Calculated properties

SCAN run on AgInCuSn [Pm], at 0.5 GPa finished: density of states within about 0.2 eV of the Fermi energy = 0.337 states/eV per atom
GGA-PBE run on face-centered cubic nickel finished: density of states within about 0.2 eV of the Fermi energy = 1.707 states/eV per atom, Fermi-surface average of vF = 2.746 10⁵ m/s, spin polarization P close to the Fermi level = -79.55 %, isotropic shear modulus μ (Hill approximation) = 92.84 GPa, aggregate Young's modulus Y (VRH) = 240.6 GPa, single-crystal elastic constant C11 = 274.0 GPa; vs expt.: shear modulus = 76 GPa (fcc), Young's modulus = 210 GPa (approximate), C11 = 247 GPa (fcc)